Computed values

Co4Pt2Cu (R-3m) was studied in PET-OMat-S (machine-learned potential), where its Voigt–Reuss–Hill shear modulus equals 93.06 GPa, its modulus of elasticity (Hill average) equals 240.8 GPa, its elastic stiffness c11 equals 361.1 GPa, its elastic stiffness c12 equals 140.8 GPa, its elastic stiffness c13 equals 105.8 GPa and its elastic stiffness c33 equals 330.4 GPa. The (100) surface plane of TiPd5Cu2 (I4/mmm) (9.8-Å-thick slab) was studied in PBEsol, where its surface formation energy equals 1.99 J m⁻². The (100) surface of MgSnFeF6 (C2) (5.3 Å film) was studied in r2SCAN, where its theoretical VBM–CBM gap equals 1.46 eV. B substituting for Sb in rhombohedral Sb2Te3 (R-3m) (1 in 14) was studied in r2SCAN+D3(BJ), where its theoretical widest band gap in the vicinity of the Fermi level equals 0.601 eV and its theoretical energy separation between the highest filled and lowest empty states equals 0.601 eV. When undoped Sb2Te3 (tetradymite, R-3m) is measured, the band gap is 0.3 eV (298 K). Within r2SCAN, Th2NBiS (I-4m2) is found to have a lattice parameter a of 4.317 angstrom, a c lattice constant of 13.63 angstrom, a density ρ of 9.404 g cm⁻³, an average nearest-neighbor distance of 2.791 angstrom and an average distance between S and its 4 nearest neighbours of 2.577 angstrom. Within LDA, Te_{Se} (next to 4 Rh) in AgRh5Se8 (F-43m) (Te doping level: 12.5%) is found to have a density of states within about 0.4 eV of the Fermi energy of 0.512 states/eV per atom. C_{P} (3-fold site) in AlB2N2P (P3m1) (C doping level: 25%) was studied in HSE06, where its density of states within about 0.4 eV of the Fermi energy equals 0.062 states/eV per atom. Within r2SCAN, Re_{Mo} in Hf2MoFe3 (R-3m) (1 of 4 replaced) (remark: not the ground state) is found to have a density of states within about 0.4 eV of the Fermi energy of 0.679 states/eV per atom, a spin polarisation in the vicinity of the Fermi level of 20.93 %, a net spin magnetic moment per cell of 21.97 μB and a largest on-site spin moment of 2.452 μB.